DFT results

[WC] Sc3VRu4 (No. 166), +0.75% biaxial strain in the (0001) plane: density of states within about 0.2 eV of the Fermi level = 0.595 states/eV per atom
[MACE-MPA-0 (machine-learned potential)] Ca5MnSe6 (No. 12): bulk modulus = 51 GPa
[DFT-r2SCAN] Sr2CoGe (No. 160), -2% uniaxial strain along [0001]: density of states within about 0.2 eV of the Fermi level = 1.007 states/eV per atom, energy relative to the unstrained cell = 1.795 meV/atom, uniaxial stress, positive in tension = -0.900 GPa
[PET-OMAD-S (machine-learned potential)] Zr2V2C3 (R3m): volume = 11.9 Å³/atom
[DFT-HSE06] NiPdZn10 (No. 44), +2.25% uniaxial strain along [010]: computed band gap = 0.00 eV
[DFT-r2SCAN] In4AlN3As2 (No. 8): volume = 18.5 Å³/atom
[MACE-MPA-0 (machine-learned potential)] CoAuCu4Sn6 (P-3m1): volume = 19.6 Å³/atom
[DFT-PBEsol] Pu2O2Te (No. 164): lowest optical phonon at the zone centre (negative if imaginary) = 81.11 cm⁻¹
[DD-RSH-CAM] C7H3ClN2O2 (P-1): computed band gap = 5.79 eV
[PET-OMat-S (machine-learned potential)] TaPt6Sn (No. 123): lowest optical phonon at the zone centre (negative if imaginary) = 53.85 cm⁻¹
[DFT-HSE06] strontium dioxide (SrO2) (No. 139), at 3 GPa (remark: doubtful): hole mass (harmonic mean over directions) = 2.290 m_e
[DFT-HSE06] L21 UNi2In: density of states within about 0.2 eV of the Fermi level = 0.923 states/eV per atom, mean Fermi velocity = 2.555 10⁵ m/s
[OFR2] AgAl3 (No. 194): volume = 17.8 Å³/atom
[DFT-r2SCAN] Ag2CuAu2 (I4mm) (remark: doubtful): density of states within about 0.2 eV of the Fermi level = 0.247 states/eV per atom
[vdW-DF2] InGa2TeSe2 (P3m1), -2% biaxial strain in the (0001) plane: computed smallest direct gap = 0.485 eV
[SCAN] KIrS2 (R-3m): volume = 19.7 Å³/atom
[DFT-r2SCAN] Na2Li2CaBi2 (No. 166): formation energy = -0.71 eV/atom
[DFT-PBEsol] BaCaMn4As4 (No. 6), +2% biaxial strain in the (001) plane, other dimensions held: mean distance to the nearest neighbour = 2.557 Å, shortest distance from Ca to its first shell of neighbours = 3.048 Å, longest distance from Ca to its first shell of neighbours = 3.242 Å
[DFT-PBEsol] LaTlSeTe (No. 187): volume = 33.3 Å³/atom
[DFT-PBEsol] Cu4Co3IrTe8 (No. 166): formation energy = 0.08 eV/atom
[PET-MAD-S 1.6 (machine-learned potential)] ordered PbGe0.4Sn0.6 (No. 44) (remark: without LO-TO splitting): highest zone-center phonon = 201 cm-1
[DFT-r2SCAN] NbTa4Mo (No. 12), on the lattice of NbW4Mo: density of states within about 0.2 eV of the Fermi level = 0.912 states/eV per atom, shear modulus (Hill average) = 78.36 GPa, Young's modulus (Hill average) = 215.1 GPa, Poisson's ratio (Hill average) = 0.372, longitudinal speed of sound in a polycrystal = 4.963 km/s, transverse speed of sound in a polycrystal = 2.238 km/s
[DFT (LDA)] Zr4TaC5 (No. 87) (remark: doubtful: it includes the strain energy of another functional's geometry): formation energy = -0.96 eV/atom
[DFT-r2SCAN] Mn6ZnGe (No. 187): magnetic moment = 2.77 μB/atom
[DFT-r2SCAN] CdHg2Zn2S5 (No. 160): computed smallest direct gap = 0.670 eV
[GW (G0W0 from r2SCAN)] SnHg3S4 (P-43m): computed smallest direct gap = 1.603 eV
[DFT-HSE06] Li2YbLuF8 (No. 82) (remark: 4f levels left out): computed smallest direct gap = 10.22 eV
[PBEsol+SOC] EuNi4Sb2 (No. 166): density of states within about 0.2 eV of the Fermi level = 1.147 states/eV per atom, largest spin moment on one atom = 6.477 μB, largest orbital moment on one atom, in size = 0.383 μB
[DFT-PBEsol] YInPb2O7 (No. 74): volume = 13.5 Å³/atom
[SevenNet-l3i5 (machine-learned potential)] Ca2CdCuO4 (Cmmm): formation energy = -1.74 eV/atom
[vdW-DF-cx] ruthenium monosilicide (RuSi) (No. 59): density of states within about 0.2 eV of the Fermi level = 0.493 states/eV per atom, mean Fermi velocity = 3.771 10⁵ m/s
[DFT-PBEsol] Cs2Ca2AsSb (P4mm): volume = 38.8 Å³/atom